Calculations on an In atom (bonded to 6 O; 3.63 Å from the defect) at an O vacancy holding one H (charge +1; as H on metal; the missing O was bonded to 1 Ga and 2 Zn; nearest metals Ga at 1.9 Å, Zn at 1.9 Å, Zn at 2.5 Å, Ga at 3.3 Å and Zn at 3.4 Å) in amorphous In-Ga-Zn oxide (In:Ga:Zn = 1:1:2) with HSE06 on r2SCAN geometries (remark: such values missed their lab check, which had only other elements; a learned potential made the glass) yield a C_Q (e²qQ/h) of ¹¹⁵In of -131 MHz.
With r2SCAN meta-GGA, we obtain for a Zn atom (bonded to 4 O; 3.90 Å from the defect) at two interstitial H from a split H2 (charge 0; as one H on metal and a hydroxyl; the metals nearest to either H are Zn at 1.7 Å, Zn at 1.8 Å, Zn at 2.2 Å, In at 2.6 Å and In at 2.8 Å) in amorphous InGaZnO_x (In/Ga/Zn molar ratio 2/1/3) (remark: not checked against measurements; a learned potential made the glass; with the core hole its sign may differ) an initial-state ΔBE(Zn 1s) vs. the Zn mean in the defect-free film of 0.18 eV and a ΔE_B(Zn 1s, initial state) with respect to the same site in the defect-free cell of 0.04 eV.
Calculations on an N atom (bonded to 2 C and Si, and to Zn of the surface; one of 2 alike) of intact adsorbed SiMe2(NMe2)2 on hydroxylated wurtzite ZnO(0001), with 5.6 bridging OH per nm² (coverage 0.92 per nm²) with r2SCAN+rVV10 (remark: the slab has an unscreened polarization field; a bond of the surface opens) yield a shortest N–C bond length of 1.47 Å, a maximum N–C bond length of 1.48 Å, a bond length d(N-Si) of 1.88 Å, a N(adsorbate)-Zn(surface) bond distance of 2.11 Å and a height along the surface normal, measured from the adsorbate-free slab's topmost heavy atom of 0.9 Å.
With r2SCAN meta-GGA, we obtain for the O atom (of those within 4 Å) whose 1s level changes most at an O vacancy (charge 0) in InGaZnO4 in a low-density amorphous state at 5.53 g/cm³ (remark: such values missed their lab check; a learned potential made the glass; some sites may ionize in a larger cell; some sites include a lasting rearrangement of the glass) an average absolute ¹⁷O quadrupole coupling constant C_Q for 32 sites of 4.38 MHz, a smallest absolute ¹⁷O quadrupole coupling constant C_Q among 32 sites of 2.08 MHz, a highest absolute value of C_Q(¹⁷O) across 32 sites of 6.20 MHz, a ¹⁷O NQCC (C_Q) magnitude scatter (1σ, N = 32 sites) of 0.96 MHz and a mean absolute ¹⁷O NQCC (C_Q) for the 5 sites with a first coordination shell of 2 In and 1 Ga of 4.84 MHz.
With PBEsol on rescaled r2SCAN geometries, we obtain for interstitial C in Ta (P42/mnm) (most stable site, C next to 7 Ta, C taken from diamond) (remark: the same calculation in r2SCAN missed its lab check on heats of solution) a heat of solution without zero-point correction of -0.73 eV.
With r2SCAN meta-GGA, we obtain for gallium antimonide (GaSb) (F-43m) (sheared along [11-2] on (111) with all other stress components relaxed to a constant 2 GPa hydrostatic tension, stress and strain in excess of their hydrostatic values) a true shear stress at a shear strain of 42% of 4.22 GPa and a true shear stress at a shear strain of 45.5% of 4.16 GPa.
With r2SCAN meta-GGA, we obtain for a Zn atom (bonded to 4 O; 2.96 Å from the defect) at interstitial H (charge -1; as H on metal; nearest metals Zn at 1.7 Å, Zn at 1.8 Å, Zn at 2.7 Å, Zn at 3.0 Å and Zn at 3.3 Å) in amorphous GaZnO_x (Ga/Zn = 1/2) (remark: such values missed their lab check; a learned potential made the glass; usually not the lowest form at this charge; includes a lasting rearrangement of the glass) a ⁶⁷Zn NMR quadrupolar coupling parameter C_Q of 34.1 MHz and an EFG asymmetry parameter η of 0.29.
With r2SCAN ΔSCF on HSE06 geometries, we obtain for a Zn atom (bonded to 3 O at 1.85 to 1.94 Å; 2.1 Å from the defect's centre; 1.5 Å into the amorphous In3GaZn2O8 from the interface) at an O vacancy (charge +2; 0.5 Å into the amorphous In3GaZn2O8 from the interface) in a stack of amorphous HfO2 on amorphous In3GaZn2O8 (remark: atoms' shifts narrowly missed their lab check; one small model of the interface; includes a wider rearrangement of the stack) a change in the same atom's Zn 2p binding energy on introducing the defect of 1.45 eV.
Calculations on a C atom (in CH3; bonded to 3 H, and to 3 Cu of the surface) of the adsorbed product of the step InMe3 → InMe2* + Me* on bare Cu(111) (coverage 1.14 per nm²) with RPBE ΔSCF on r2SCAN+rVV10 geometries (remark: not checked against measurements; the product may have lower forms) yield a work-function-corrected C 1s BE shift (adsorbate-free surface Φ added) relative to C coordinated to 3 H and one In in trimethylindium (TMI) vapor of -1.02 eV.
With rev-vdW-DF2//r2SCAN+rVV10, we obtain for the reaction TiCl3* → TiCl2* + Cl* (further dissociation; following TiCl4 → TiCl3* + Cl*; the grafted Ti is bonded to two O of the surface) on bare monoclinic ZrO2(-111) (1.33 nm² simulation cell) (remark: not checked against measurements) a reaction energy of -0.08 eV.
Calculations on niobium trialuminide (NbAl3) (I4/mmm) (D0₂₂, (001)[010] shear, other stress components relaxed) with r2SCAN meta-GGA (remark: past the first instability in r2SCAN) yield a minimum acoustic wave modulus ρv_min² (24.5% shear strain) of 17.1 GPa and a minimum acoustic wave modulus ρv_min² (28% shear strain) of 7.6 GPa.
Calculations on the reaction AlH2Cl* → AlHCl* + H* on Al-terminated Ni2Al3(10-11) with RPBE//rev-vdW-DF2 (remark: this method puts whole depositions too far uphill) yield a reaction energy at infinite separation of the adsorbed species of -0.18 eV.
With G0W0@ωB97X-D3(BJ)//ωB97X-D3(BJ), we obtain for gaseous Al(iBu) (name: isobutylaluminium) (remark: not checked against measurements) a binding energy of occupied level 8 counted down from the HOMO, degenerate levels counted once of 15.0 eV, a binding energy of occupied level 9 counted down from the HOMO, degenerate levels counted once of 16.0 eV, a binding energy of occupied level 10 counted down from the HOMO, degenerate levels counted once of 18.6 eV, a binding energy of occupied level 11 counted down from the HOMO, degenerate levels counted once of 21.5 eV, a binding energy of occupied level 12 counted down from the HOMO, degenerate levels counted once of 22.4 eV and a binding energy of occupied level 13 counted down from the HOMO, degenerate levels counted once of 25.3 eV.
Calculations on a P–Ge defect pair (P_Si–Ge_Si) in β-silicon nitride (P6_3/m) (M_tot = 1 μ_B at q = -2, M_tot = 0 μ_B at q = -3) with r2SCAN meta-GGA (remark: it has rearranged away from the named sites; one charge is never the lowest (negative U); the pair isn't bound at some charges; such barriers missed their lab check, and real ones can be far lower) yield an electron capture barrier E_b (classical, CCD, initial charge state q = -2) of 0.03 eV, a nonradiative electron capture barrier in the Marcus approximation, charge state -2 before capture of 0.02 eV and an E_b (Marcus), hole capture, q = -3 of 1.49 eV.
With r2SCAN ΔSCF on r2SCAN+rVV10 geometries, we obtain for an O atom (in O2Ru; bonded to Ru, and to Si of the surface) of reacted RuO4 (split into O2Ru (on Si) and 2 × O (on Si)) on dimerized Si(100) (2×1) with a monolayer of F, one on each dimer atom (coverage = 0.85/nm2) (remark: not checked against measurements; other products may be lower) an initial-state contribution to the O 1s core-level shift relative to O bonded to Ru in gas-phase RuO4 of 0.32 eV.
Calculations on the band of the Si-O stretch of OH bonded to Si (one mode per cell) at the reacting site after the step O-SiMe3* + MgCp2 → O-Mg(C5H5)* + Si(C5H5)Me3 (earlier: SiMe3(NMe2) binds at O-H and loses NMe2 as HNMe2) on low-cristobalite SiO2(101) (single-silanol coverage: 4.9 nm⁻²) (slab model with a cell area of 1.6 nm²) with rev-vdW-DF2 (remark: the product may have lower forms) yield a mean length of the bonds involved in the stretch of 1.643 Å.